Calculated properties

Sr2Mn2CmO7 (I4mm) by r²SCAN+U => formation energy -2.80 eV per atom